First-principles data

rutile SnO2, Ga on the Sn site next to N on the O site, charge -1, spin 1/2, about C2v symmetry, nucleus: Sn with 6 O at 2.04 to 2.07 Å, 4.76 Å from the atom with the most spin by r²SCAN on HSE06 geometries (remark: the isotropic part lacks core polarization) → isotropic ¹¹⁹Sn hyperfine coupling constant A_iso 37.1 MHz, ¹¹⁹Sn dipolar hyperfine coupling T (A∥ = a_iso + 2T) 0.78 MHz